ordered W0.75Mo0.25Se2 [#187], +1% [11-20] uniaxial strain by GFN1-xTB (tight binding) (remark: doubtful) → electron effective mass 1.06 m_e
LaNbO4 [#115], cell parameters taken from YNbO4 by DFT (PBEsol) → electron effective mass 0.75 m_e
ferroelectric LiNbO3, -2% [1-100] uniaxial strain by r2SCAN meta-GGA (remark: doubtful) → electron effective mass 1.41 m_e
ordered Ga0.5Al0.5N [#156], ε_biax = +4.5% in the (0001) plane, all other strains zero by DFT (PBE) → electron effective mass 0.21 m_e
Ag2GaAlO4 [#164] by DFT (PBEsol) → electron effective mass 0.40 m_e
BiSbTe3, 2D sheet by DFT (PBE) → electron effective mass 0.09 m_e
Sn2SSe3 [P-3m1], at 1 GPa by PBE+D3 → electron effective mass 0.30 m_e
chalcopyrite CdSiAs2, (001) biaxial strain, ε = +1.5% by DFT (PBE) (remark: doubtful: the gap is so narrow that the bands may be inverted) → electron effective mass 0.03 m_e
TiSn3S4Se4 [#8] by r2SCAN meta-GGA → electron effective mass 0.49 m_e
Ba3B2N4 [P212121], +2.4% biaxial strain in the (001) plane, other dimensions held by DFT (PBEsol) (remark: doubtful: the result may have an error that comes from the set-up or the analysis) → electron effective mass 0.68 m_e
BiSb3SeTe5 [#160] by r²SCAN+D4 (remark: doubtful: the gap is so narrow that the bands may be inverted) → electron effective mass 0.16 m_e
Cs3Bi7Se12 [Cm], +1% uniaxial strain along [100] by DFT (PBE) → electron effective mass 0.21 m_e
Mo3S5Te, sheet by DFT (PBEsol) → electron effective mass 0.72 m_e
Pb2MoWO8 [#82], -3% [110] uniaxial strain by DFT (PBEsol) (remark: doubtful) → electron effective mass 1.17 m_e
Ba2ZrTiO6 [#38], +1% [100] uniaxial strain by LDA+U → electron effective mass 0.69 m_e
ordered Ge0.25Si0.75O2 [#65], (001) biaxial strain, ε = -0.8% by DFT (PBEsol) → electron effective mass 0.43 m_e